According to LDA, Mn2 S6 Ti1 [C2/m, #12] (4 GPa) has a DOS within ~0.2 eV of E$_F$ of 0.431 states/eV per atom, a spin polarisation in the vicinity of the Fermi level of -28.15 % and a maximum atom-resolved spin moment of 2.466 μB.
At the r2SCAN level, Mo3 Ru4 Zn1 [R$\bar{3}$m, #166] shows a DOS within ~0.2 eV of E$_F$ of 1.022 states/eV per atom.
At the SCAN+rVV10 level, Ag3 Au2 [Immm, #71] (under +5.4% shear between [010] and [100]) shows a DOS within ~0.2 eV of E$_F$ of 0.238 states/eV per atom.
At the r2SCAN-L level, Pt2 S6 V1 [C2/m, #12] shows a DOS within ~0.2 eV of E$_F$ of 0.475 states/eV per atom, a spin polarisation in the vicinity of the Fermi level of 89.53 % and a maximum atom-resolved spin moment of 1.189 μB.